First-principles data

Calculations on interstitial Cu in Mg3In36CrN40 (Pm) with r²SCAN (remark: may include the filling of a band) yield a single-atom copper binding energy in the host of -1.29 eV.
With r²SCAN, we obtain for the (100) surface of AlSbO4 (Cmmm) a surface formation energy of 0.81 J/m².
With r2SCAN+rVV10, we obtain for Ba5In4Sn4Br2 (R-3m) a mass density of 5.67 g cm⁻³, an energy relative to competing phases of 26 meV per atom, a cohesion energy of 3.63 eV atom⁻¹ and a N(E_F) of 0.08 per eV per atom.
With r²SCAN, we obtain for hexagonal AlTa₂Ti₂C₃ (P6₃mc) a net magnetization of 0.00 μ_B/atom.
Calculations on LaIrPO (P4/nmm) with r²SCAN yield a net magnetization of 0.00 μ_B/atom.
Calculations on triclinic ReTe₂ (P1̄) (elements: metals) with r2SCAN+rVV10 yield an E_form of the lowest-energy stoichiometric antisite pair of 5.17 eV.
Calculations on SmGaN (P4/nmm) with r²SCAN yield a mass density of 7.95 g cm⁻³, an energy relative to competing phases of 85 meV per atom and a N(E_F) of 0.24 per eV per atom.
With r²SCAN, we obtain for orthorhombic Fe₂Mn₃Ge₂Si (Ibam) a mass density of 7.26 g cm⁻³, an energy relative to competing phases of 79 meV per atom, a cohesion energy of 4.08 eV atom⁻¹ and a N(E_F) of 0.38 per eV per atom.
With r²SCAN, we obtain for orthorhombic ordered In₀.₂₅Al₀.₇₅N (Pmn2₁) an atomic volume of 11.5 Å^3/atom.
With r2SCAN+U, we obtain for the (110) face of orthorhombic TiLa₂O₅ a surface formation energy of 0.80 J/m².
With r2SCANh, we obtain for monoclinic WNb₇Ta₇PtO₄₀ (Cm) a net magnetization of 0.00 μ_B/atom.
Calculations on tetragonal ordered Sr₀.₉₃₇₅Ca₀.₀₆₂₅Cu₂O₂ (P4̄m2) with B3LYP yield a calculated bandgap of 3.73 eV.
Calculations on the (111) face of tetragonal TaSc₂N₂ (P4/nmm) with r²SCAN yield a work function of 2.79 eV.
With r²SCAN, we obtain for the (001) face of monoclinic Al₂CaO₄ (P2₁/m) a surface formation energy of 1.29 J/m².
With r²SCAN, we obtain for Ba8Y4Cu12O25 (Cmmm) an atomic volume of 14.3 Å^3/atom.
With r²SCAN, we obtain for the (41-50) surface of MnGa15As15Se (R3m) (remark: may be polar) a surface formation energy of 0.89 J/m².